Calculated properties

- WBiBr [P6̄m2, No. 187]: PBE+D3(BJ) density 11.57 g/cm³, mean distance to the nearest neighbour 2.794 Å, lattice constant a 3.251 Å, lattice constant c 14.82 Å, mean distance from the Bi site to its 3 nearest neighbours 2.907 Å
- Ru₂CoNiGe₄ [R3̄m, No. 166]: PBEsol density 9.705 g/cm³, mean distance to the nearest neighbour 2.544 Å, lattice constant a 4.177 Å, lattice constant c 20.73 Å, mean distance from the Ge site to its first shell of neighbours 2.681 Å